Simulation summary

zinc-blende GeSi (space group F-43m), O on Ge's site, ordered model, charge -1, 1 unpaired electron, O relaxed off the site, like an interstitial beside a vacancy, no free-carrier scattering, 1e20 defects/cm³, 300 K, relaxation-time approximation | r2SCAN + T-matrix and Boltzmann transport (remark: this method missed its lab check on dopants that give free carriers; leaves out scattering by the defect's spin or reorientation; the real, disordered material conducts heat much less well) | frequency below which phonons carry 50% of the heat 1.2 THz | phonon mean free path at 50% cumulative thermal conductivity 820 nm
ZnTe (space group F-43m), B on Zn's site, charge +1, no free-carrier scattering, 1e20 defects/cm³, 300 K, relaxation-time approximation | PBEsol (partly with r2SCAN force constants) + T-matrix and Boltzmann transport (remark: the same calculation in r2SCAN missed its lab check on dopants that give free carriers; the defect's scattering is probably a little low) | frequency below which phonons carry 50% of the heat 0.88 THz | phonon mean free path at 50% cumulative thermal conductivity 530 nm
ZnInGaO4 (space group R3m, No. 160), rhodium atom occupying an indium lattice site, ordered structure, neutral defects at 1 × 10²⁰ cm⁻³, 300 K, RTA | PBEsol (partly with r2SCAN force constants) + T-matrix and Boltzmann transport (remark: the same calculation in r2SCAN missed its lab check; the real, disordered material conducts heat much less well) | frequency below which phonons carry 50% of the heat 1.6 THz | phonon mean free path at 50% cumulative thermal conductivity 190 nm
rutile GeO2, tungsten atom occupying a germanium lattice site, BTE-RTA, T = 300 K, q = +2, n_def = 1e20 cm⁻³, carrier-phonon scattering not included | r2SCAN + T-matrix and Boltzmann transport (remark: this method missed its lab check on dopants that give free carriers; the defect's scattering is probably a little low) | frequency below which phonons carry 50% of the heat 4.0 THz | phonon mean free path at 50% cumulative thermal conductivity 42 nm
zinc-blende BP (space group F-43m, No. 216), nickel interstitial, q = +1, S = 1/2, n_def = 1 × 10²⁰ cm⁻³, T = 300 K, RTA solution, no scattering by free electrons or holes | r2SCAN + T-matrix and Boltzmann transport (remark: this method missed its lab check on dopants that give free carriers; leaves out scattering by the defect's spin or reorientation; sensitive to a small gap between the defect's levels) | frequency below which phonons carry 50% of the heat 6.4 THz | phonon mean free path at 50% cumulative thermal conductivity 98 nm
beta-Ga2O3 (space group C2/m), Ba on Ga's site, tetrahedral Ga site, charge -1, no free-carrier scattering, 1e20 defects/cm³, 300 K, relaxation-time approximation | HSE06 (partly with r2SCAN force constants) + T-matrix and Boltzmann transport (remark: the same calculation in r2SCAN missed its lab check on dopants that give free carriers; the defect's scattering is probably a little low) | frequency below which phonons carry 50% of the heat 2.3 THz | phonon mean free path at 50% cumulative thermal conductivity 27 nm